When Hf3ZrO8 (space group P2/m, No. 10) is calculated with DFT (r2SCAN), the ΔE_f is -3.74 eV per atom. When ZrW2Mo2C5 (space group P3m1, No. 156) is calculated with DFT (LDA) (remark: doubtful: it includes the strain energy of another functional's geometry), the ΔE_f is -0.17 eV per atom.